First-principles data

Q: What does SevenNet-0 (machine-learned potential) give for trigonal F6 Ge1 Zn1 in #163 (remark: without LO-TO splitting)?
A: The highest-frequency Γ mode without LO–TO splitting is 640 1/cm.

Task: estimate the rigid-ion Morse (force field) result for BaMg2Si2O7 in C2/c (+3% biaxial strain in the (001) plane) (remark: without LO-TO splitting).
Answer: highest-frequency Γ mode without LO–TO splitting 940 1/cm

Task: estimate the PET-OMAD-S (machine-learned potential) result for trigonal Au4 Ga3 P3 in #156 (remark: without LO-TO splitting).
Answer: highest-frequency Γ mode without LO–TO splitting 213 1/cm

Q: What does MACE-MPA-0 (machine-learned potential) give for tetragonal Ge2 Si2 U3 in #139 (remark: without LO-TO splitting)?
A: The highest-frequency Γ mode without LO–TO splitting is 324 1/cm.

Q: What does PBEsol give for cubic Cu1 Fe1 Pd1 Pt1 in #216 (remark: without LO-TO splitting)?
A: The highest-frequency Γ mode without LO–TO splitting is 224 1/cm.

Task: estimate the PBEsol result for orthorhombic Nb1 O4 Sc1 in #65 (-1.6% axial strain in the [100] direction) (remark: without LO-TO splitting).
Answer: highest-frequency Γ mode without LO–TO splitting 819 1/cm

Q: What does PBEsol give for cubic Mo2 Ti1 in #227 (remark: without LO-TO splitting)?
A: The highest-frequency Γ mode without LO–TO splitting is 373 1/cm.

Task: estimate the PBEsol result for orthorhombic Cu7 Pt5 in #65 (remark: without LO-TO splitting).
Answer: highest-frequency Γ mode without LO–TO splitting 226 1/cm